Computed values

Calculations on an isolated P⁰–Ru⁰ atom pair (lowest-energy state found, with respect to the isolated atoms) with scalar-relativistic LDA (remark: not checked against measurements) yield an interaction energy (0.5 Å apart) of 1216.1 eV, an interaction energy (0.6 Å apart) of 694.6 eV, an interaction energy (0.7 Å apart) of 421.0 eV, an interaction energy (0.8 Å apart) of 261.3 eV, an interaction energy (0.9 Å apart) of 160.5 eV and an interaction energy (1 Å apart) of 96.12 eV.